First-principles data

| Compound | Symmetry | Case | Functional | Remark | Result |
|---|---|---|---|---|---|
| Nb-Pd compound NbPd | P4/mmm, #123 | (101) face, 9.2 Å thick layer | SCAN+rVV10 | - | E_surf 2.40 J m-2 |
| SrFeCoSi2 | - | (100) film, about 12 Å thick, with Eu for the outermost Sr | PBEsol | - | vacuum work function 4.17 eV |
| CdSnGeO4 | Pmc21 | Si substituting for Ge, 1 in 4 | HSE06 | - | theoretical max. energy gap near EF 1.563 eV; theoretical gap between the highest occupied and lowest unoccupied levels 1.563 eV |
| LaCuO₃ (lanthanum copper oxide) | R-3c, #167 | - | optB88-vdW | - | average DOS within approximately ±0.4 eV of the Fermi level 0.255 states/eV per atom |
| SrNi₂Ge₂ (strontium nickel germanide) | I4/mmm, #139 | (101) face, 11.5 Å thick layer | r2SCAN+rVV10 | - | E_surf 1.29 J m-2 |
| Ni₃PdGeSi₃ | R3, #146 | Ag_Pd defect, 1 out of 4 | PBEsol | - | average DOS within approximately ±0.4 eV of the Fermi level 0.420 states/eV per atom |
| Cd3PbSSeTe2 | Fmmm | - | MVS | - | theoretical band-gap energy 0.00 eV |
| Ca-In compound Ca₅In₂ | C2/c, #15 | - | PBEsol | - | average DOS within approximately ±0.4 eV of the Fermi level 0.680 states/eV per atom |
| Pt-Cu-Zn compound Pt₅Cu₆Zn | Immm, #71 | Cu_Pt⁰ defect (site 2 of 3), supercell size: 36 atoms | r2SCAN | doubtful: the average over energy may be far from the value at the Fermi level itself, and can even change the other way | average DOS within approximately ±0.4 eV of the Fermi level 0.516 states/eV per atom |
| MgSn₄Se₅ (magnesium tin selenide) | C2/m, #12 | - | HSE06 | - | enthalpy of formation -0.57 eV per atom |
| TaCrGe (tantalum chromium germanide) | P-62m, #189 | - | MACE-MPA-0 (machine-learned potential) | - | enthalpy of formation -0.22 eV per atom |
| zircon-type ScVO4 | I41/amd | Hf substituting for V, 1 in 8 | OFR2 | - | total spin moment per cell 0.998 Bohr magnetons; max. atomic spin moment ms 0.104 Bohr magnetons |
| Hg3ZnTe4 | R3m | (11-20) surface, 4.5 Å film | r2SCAN | - | E_surf 0.13 J m-2 |
| NbOCl₂Br | C2, #5 | Te_Br defect, 1 out of 6 | MS1 | - | total spin moment per cell 0.999 Bohr magnetons; max. atomic spin moment ms 0.497 Bohr magnetons |
| SnSi3O8 | C2 | neutral O vacancy (site 3 of 4), 24-atom cell | r2SCAN | - | maximum atomic displacement in the host lattice 0.437 angstrom |
| In₄NAs₃ | P2₁, #4 | Fe_In defect (site 2 of 4), 1 out of 16 | r2SCAN | - | unit cell dimension a 7.146 angstrom; cell length b 7.035 angstrom; c-axis lattice parameter 7.142 angstrom; mean distance between the dopant and its 2 nearest neighbours 2.029 angstrom; lattice volume change on a per-atom basis -1.266 % |
| ordered InAs₀.₈₇₅Sb₀.₁₂₅ | P-4m2, #115 | - | r2SCAN | - | unit cell dimension a 8.720 angstrom; c-axis lattice parameter 6.168 angstrom |
| Sn4GeTe5 | I4 | (100) surface, 4.9 Å film | HSE06 | - | theoretical minimum direct band gap 0.861 eV |
| Ag-Cu compound Ag₃Cu | P4/mmm, #123 | (110) face, 4.0 Å thick layer | r2SCAN | - | average nearest-neighbor distance 2.641 angstrom; slab thickness between the outermost nuclei 2.095 angstrom; minimum nearest-neighbour distance 2.558 angstrom |
| ordered Sn₀.₅Ge₁.₅SiN₄ | R-3m, #166 | B_Si defect, 1 out of 4 | PBEsol | doubtful: the moment doesn't fit the electron count, so bands are partly filled on this k-mesh | total spin moment per cell 0.703 Bohr magnetons; max. atomic spin moment ms 0.117 Bohr magnetons |
| SrCa2Ga | P4/mmm | - | PET-OMat-S (machine-learned potential) | - | arithmetic mean of the Voigt and Reuss shear moduli 13.40 GPa; Hill-averaged Young's modulus 33.37 GPa; C11 40.99 GPa; C12 15.95 GPa; C13 12.73 GPa; C33 33.00 GPa |
| InSiTe₃ | P-31m, #162 | Be_Te defect, 1 out of 18 | r2SCAN+D3(BJ) | - | c-axis lattice parameter 7.164 angstrom; average distance from the dopant site to its nearest neighbor 2.233 angstrom; lattice volume change on a per-atom basis -0.729 % |
| NbW6Mo5 | Immm | - | PET-OMAD-S (machine-learned potential) | - | enthalpy of formation -0.02 eV per atom |
| NiSbAs (110) | Pmn2₁, #31 | 8.9 Å thick layer | LDA | - | vacuum work function 4.72 eV |
| IrNiSe₄ (iridium nickel selenide) | C2/m, #12 | ultrathin sheet, 2 monolayers | r2SCAN+D3(BJ) | - | vacuum work function 5.51 eV |
| Mn-Co-Ni compound Mn₄CoNi₃ | Fmm2, #42 | - | BLYP | not the ground state; doubtful | average DOS within approximately ±0.4 eV of the Fermi level 1.442 states/eV per atom |
| Sn₃GeSi₁₀ | Cm, #8 | Bi_Si defect (site 9 of 10), 1 out of 50 | r2SCAN | - | average DOS within approximately ±0.4 eV of the Fermi level 0.121 states/eV per atom |
| Pd₃CuO₆ (palladium copper oxide) | Cmmm, #65 | Cuᵢ⁰ defect, pure-element reservoirs, 30-atom supercell | PBEsol | - | defect formation enthalpy ΔHf 0.88 eV |
| CdPb₂O₂I₂ | C2/m, #12 | ultrathin sheet, 2 monolayers | HISS | - | theoretical band-gap energy 3.49 eV |
| Y4Ag3Zn | P4/mmm | Au substituting for Zn, 1 in 4 | r2SCAN+SOC | - | average DOS within approximately ±0.4 eV of the Fermi level 0.687 states/eV per atom |
| ordered Y₃GaSe₄.₅S₁.₅ | P1, #1 | - | HSE06 | - | density 4.881 g/cm³; average nearest-neighbor distance 2.563 angstrom; unit cell dimension a 6.656 angstrom; cell length b 8.762 angstrom; c-axis lattice parameter 8.847 angstrom; avg. NN distance (S) 2.579 angstrom |
| Ba-Pd-In compound BaPdIn | P-62m, #189 | (10-10) face, 13.4 Å thick layer | HSE06 | doubtful | average DOS within approximately ±0.2 eV of the Fermi level 0.451 states/eV per atom |